Calculations on the Ge–vacancy pair moving on the Al sublattice in corundum aluminum(III) oxide (R3̄c) (doubly negative) with DFT-HSE06 yield a migration barrier (within the (0 0 1) plane) of 2.35 eV and a top of the highest hop in which the guest moves of 2.35 eV.

Calculations on diffusion of interstitial Ag in zinc-blende boron nitride (net charge 0, unpaired electrons: 1) with DFT-r2SCAN (remark: this method missed its lab check) yield a migration barrier (in all three dimensions) of 2.86 eV.

With r2SCAN+rVV10 on a learned potential's paths, we obtain for Ag vacancy (V_Ag) diffusion in C₄H₁₂AgNSe₅ (Cc) (ion charge: 1, path: the easiest) a migration barrier of 0.33 eV.

With DFT-r2SCAN, we obtain for diffusion of interstitial N in monoclinic hafnium(IV) oxide (P2₁/c) (triply positive) a migration barrier (within the (1 0 0) plane) of 1.73 eV and a upper bound on the migration barrier (in all three dimensions) of 2.61 eV.

Calculations on Ta migration by the interstitial mechanism in ZnS (zinc-blende, charge +4, unpaired electrons: 1) with DFT-HSE06 (remark: In r2SCAN a form with the displaced host atom further from the guest, or the host further rearranged, lies up to 0.2 eV below the lowest compact form; r2SCAN's value in the smaller cell, where this and the later corrections are taken, differs from the larger cell's by 0.21 eV; this method missed its lab check) yield a migration barrier (in all three dimensions) of 1.04 eV.

Calculations on Rb vacancy (V_Rb) diffusion in rock-salt rubidium iodide (singly negative) with RPA+ on HSE06's orbitals yield a migration barrier (one hop, over the shortest distance, 5.23 Å) of 0.63 eV.

Calculations on diffusion of interstitial Zn in gallium mononitride (doubly positive) with DFT-HSE06 (remark: this method missed its lab check) yield a migration barrier (within the (0 0 1) plane) of 1.14 eV.

Calculations on Na migration by the interstitial mechanism in Cu2O (cuprite, charge +1) with DFT-HSE06 (remark: this method missed its lab check) yield a migration barrier (in all three dimensions) of 0.18 eV.

Calculations on diffusion of interstitial As in cadmium(II) telluride (singly negative) with DFT-HSE06 (remark: this method missed its lab check) yield a migration barrier (in all three dimensions) of 0.59 eV.

With DFT-HSE06, we obtain for diffusion of interstitial Mn in gallium monophosphide (net charge 0, unpaired electrons: 3) a migration barrier (in all three dimensions) of 0.59 eV.

Calculations on Ni vacancy (V_Ni) diffusion in Ni₂SbTe₂ (P6₃/mmc) (path: the easiest) with r2SCAN+rVV10 on a learned potential's paths yield a migration barrier of 1.72 eV.

Calculations on diffusion of interstitial Zn in diamond-cubic carbon (net charge 0) with RPA+ on HSE06's orbitals (remark: At the lowest form the closed shell isn't the lowest electronic state; In r2SCAN, at the lowest form, the triplet lies only -0.04 eV from the closed shell before it relaxes, and no path was calculated in it) yield a migration barrier (along [1 0 -1]) of 1.64 eV.